- cadmium indium aluminum oxide Cd2InAl3O8 (R-3m, No. 166): PET-OMat-S (machine-learned potential) polycrystalline shear modulus in the Voigt-Reuss-Hill approximation 65.86 GPa, Young's modulus (Voigt–Reuss–Hill average) 172.6 GPa, elastic constant C11 239.9 GPa, elastic constant C12 87.86 GPa, elastic constant C13 99.23 GPa, elastic constant C33 330.0 GPa
- lanthanum platinum arsenide LaPtAs (P63/mmc, No. 194): PBEsol polycrystalline shear modulus in the Voigt-Reuss-Hill approximation 43.67 GPa, Young's modulus (Voigt–Reuss–Hill average) 116.0 GPa, elastic constant C11 209.7 GPa, elastic constant C12 119.8 GPa, elastic constant C13 68.74 GPa, elastic constant C33 132.5 GPa